Within PBE0, Nb on Sn's site next to a vacancy of Sn in rutile SnO2 [P42/mnm] (remark: Nb_Sn–v_Sn can rearrange into a lower defect; v_Sn can rearrange into a lower defect) is found to have a binding energy (positive if they attract) (Nb_Sn(+1) + v_Sn(-3) → Nb_Sn–v_Sn(-2)) of 2.95 eV.

A Ga-on-Sn antisite (Ga<sub>Sn</sub>) in SnGaBaH [P3m1] was studied in r2SCAN with HSE06 band edges, where its unpaired electrons (charge 0) equals 1 and its unpaired electrons (charge -1) equals 0.00.

A vacant Ge site (Vac<sub>Ge</sub>) in Zn<sub>2</sub>GeSiP<sub>4</sub> [I-4] was studied in r2SCAN with HSE06 band edges (remark: further charges may be stable), where its unpaired electrons (charge +2) equals 0.00, its unpaired electrons (charge +1) equals 1, its unpaired electrons (charge 0) equals 0.00 and its unpaired electrons (charge -3) equals 1.

Within HSE06 hybrid DFT, GeSbSe [C2/m] is found to have a calculated layer band gap of 0.84 eV.